First-principles data

| Formula | Symmetry | Method | Site magnetic moment (max.) [μB] | μ0M [T] | Energy advantage of parallel spin alignment over the best alternative arrangement [meV per magnetic atom] |
|---|---|---|---|---|---|
| AsClV2 | R-3m | r2SCAN | 2.46 | 0.00 | -255 |